Simulation summary

compound  symmetry  system  theory  remark  result
Mg2ScAu2Ga2  R-3m  -  r2SCAN meta-GGA  -  density of states within about 0.2 eV of the Fermi level 0.304 states/eV per atom
calcium iridate (CaIrO3)  No. 182  +1% (0001) biaxial strain  OFR2  -  density of states within about 0.2 eV of the Fermi level 0.561 states/eV per atom; energy relative to the unstrained cell 1.674 meV/atom; mean in-plane stress, positive in tension 1.877 GPa
Rh5Co  No. 164  -  PBEsol+SOC  -  density of states within about 0.2 eV of the Fermi level 1.287 states/eV per atom; largest spin moment on one atom 1.676 μB; largest orbital moment on one atom, in size 0.096 μB
ZrVFe2Ir2Ga2  P-4m2  -  DFT (PBEsol)  -  density of states within about 0.2 eV of the Fermi level 0.417 states/eV per atom; spin polarisation near the Fermi level 39.60 %; largest spin moment on one atom 0.511 μB
Pd2InPb3  No. 42  -  DFT (PBEsol)  -  density of states within about 0.2 eV of the Fermi level 0.400 states/eV per atom; shear modulus (Hill average) 27.34 GPa; Young's modulus (Hill average) 73.76 GPa; Poisson's ratio (Hill average) 0.349; longitudinal speed of sound in a polycrystal 3.151 km/s; transverse speed of sound in a polycrystal 1.517 km/s
Ba3Cu2P4  No. 12  -  DFT (PBEsol)  doubtful  density of states within about 0.2 eV of the Fermi level 0.389 states/eV per atom
Ag2Al3  I4/mmm  on the lattice of Ru2Al3  DFT (PBEsol)  -  density of states within about 0.2 eV of the Fermi level 0.403 states/eV per atom
NiCuAl4  No. 156  -2% (10-10) biaxial strain  optB88-vdW  -  density of states within about 0.2 eV of the Fermi level 0.334 states/eV per atom
ZrTa4Mo  Amm2  -1.5% biaxial strain in the (010) plane  DFT (PBEsol)  -  density of states within about 0.2 eV of the Fermi level 1.328 states/eV per atom; energy relative to the unstrained cell 5.880 meV/atom; mean in-plane stress, positive in tension -3.555 GPa
Pt4Co4Al  No. 139  -  DFT (PBEsol)  -  density of states within about 0.2 eV of the Fermi level 0.996 states/eV per atom; spin polarisation near the Fermi level -55.02 %; largest spin moment on one atom 1.700 μB; magnetocrystalline anisotropy (positive for an easy axis) 0.328 meV/atom; magnetocrystalline anisotropy per volume (positive for an easy axis) 4.072 MJ/m³; orbital moment of the most magnetic element 0.060 μB
CuAl3  Pm-3m  -  DFT (PBEsol)  -  density of states within about 0.2 eV of the Fermi level 0.368 states/eV per atom; mean Fermi velocity 12.18 10⁵ m/s
ZrNi4S4  No. 121  -  MS1  -  density of states within about 0.2 eV of the Fermi level 0.892 states/eV per atom